Simulation summary

| Compound | Symmetry | System | Functional | Remark | Result |
|---|---|---|---|---|---|
| Y3PdAg2 | P4/mmm, No. 123 | at 1 GPa | r²SCAN+SOC | - | average volume per atom 22.7 Å3/atom |
| Ag2BiAsO6 | C2, No. 5 | -1.2% strain applied along the [100] axis | r²SCAN | - | average volume per atom 13.7 Å3/atom |
| Cd2Hg2SSe2Te | Amm2, No. 38 | - | HSE06 | - | calculated lowest direct band-gap energy E_dir 0.332 eV |
| Zn9Al2Ga | P-1, No. 2 | - | HSE06 | - | calculated energy band gap 0.00 eV |
| MgMnO2 | P4/mmm, No. 123 | - | r²SCAN | not the ground state | maximum phonon frequency at Γ (simulation cell) 563.6 cm⁻¹; largest single-site spin moment (m_max) 4.379 Bohr magnetons |
| Na2MgHgF6 | R3, No. 146 | uniaxially strained by +1% along [1-100], zero transverse strain | PBEsol | - | lowest optical phonon frequency at Γ (imaginary shown as negative) 103.2 cm⁻¹; one-third of the trace of the high-frequency dielectric tensor 2.353; isotropically averaged refractive index n(λ → ∞) 1.534 |
| CoCu2 | P-62m, No. 189 | - | PET-OMat-S (machine-learned potential) | - | arithmetic mean of the Voigt and Reuss shear moduli 40.51 GPa; Young's modulus E in the Hill approximation 111.7 GPa; elastic tensor component C11 249.8 GPa; elastic tensor component C12 119.8 GPa; elastic tensor component C13 86.05 GPa; elastic tensor component C33 303.8 GPa |
| TeSeO6 | R-3 | +2.4% uniaxial strain along [0001], other dimensions held | r²SCAN | - | E_strained − E_unstrained 6.127 meV atom⁻¹; uniaxial stress (tension positive) 7.725 GPa |